Simulation summary

When the band of the Si-O stretch of OH bonded to Si (mixed with the motion of the slab's own bonds; 3 modes per cell) at the reacting site after the step O-H* + HfI4 → O-HfI3* + HI on α-cristobalite SiO<sub>2</sub>(101) with a single-silanol density of 4.9 nm⁻² (computational cell 1.6 nm² in area) is calculated with r2SCAN+rVV10 (remark: such values missed their lab check in r2SCAN+rVV10; the product may have lower forms), the harmonic freq. (intensity-weighted avg.) is 971 cm-1 and the harmonic wavenumber with deuterium substituted for hydrogen is 949 cm-1.

We ran r2SCAN+rVV10 on the band of the C-C stretch of CH bonded to two C (mixed with the bend of CH bonded to two C; 2 modes per cell) at the reacting site after the step Si-H* + Ir(acac)3 → Si-Ir(acac)2* + Hacac on 2×1-reconstructed (100) face of silicon with one hydrogen atom chemisorbed on every dimer atom (computational cell 1.2 nm² in area) (remark: the product may have lower forms) and found that its harmonic freq. (intensity-weighted avg.) is 1543 cm-1 and its harmonic wavenumber with deuterium substituted for hydrogen is 1504 cm-1.

We ran PBEsol on the band of the O-H stretch of weakly hydrogen-bonded OH bonded to three La (the lower in wavenumber of 2 such; one mode per cell) at the reacting site after the step O-HfCl3* + H2O → O-HfCl2(OH)* + HCl (earlier: HfCl4 binds at O-H and loses Cl as HCl) on hexagonal La<sub>2</sub>O<sub>3</sub>(0001) hydroxylated to 10.0 OH groups per nm² (computational cell 1.2 nm² in area) (remark: such values missed their lab check in r2SCAN+rVV10; one of several forms of this termination; the product may have lower forms) and found that its harmonic wavenumber is 3454 cm-1.

When the band of the antisymmetric deformation of CH3 bonded to Al (2 modes per cell) at the reacting site after the step O-H* + O-AlMe2* → (O)2AlMe* + CH4 (earlier: AlMe3 monomer binds at O-H and loses Me as CH4) on amorphous InGaZnO4 with 6.9 OH per nm² (1.2 nm² cell) is calculated with r2SCAN+rVV10 (remark: such values missed their lab check in r2SCAN+rVV10; one small patch, and a learned potential made the glass; noisy force constants; the product may have lower forms), the harmonic freq. (intensity-weighted avg.) is 1436 cm-1 and the harmonic wavenumber with deuterium substituted for hydrogen is 1037 cm-1.